First-principles data

orthorhombic Mg2ZnBi2 (Ibam), at T = 300 K / r2SCAN+rVV10 (remark: metallic, and in good metals electrons carry most of the heat; the lattice part leaves out scattering by electrons, so may be too high) / phononic part of the thermal conductivity 1.1 W m⁻¹ K⁻¹ / phonon thermal conductivity of the isotopically pure crystal 1.1 W m⁻¹ K⁻¹ / lattice contribution to the thermal conductivity with 100 nm grains 0.78 W m⁻¹ K⁻¹ / thermal diffusivity due to phonons 0.68 mm²/s / ρc_v 1.60 MJ/(m³ K) / heat-capacity-weighted anharmonic phonon linewidth as a percentage of frequency 6.5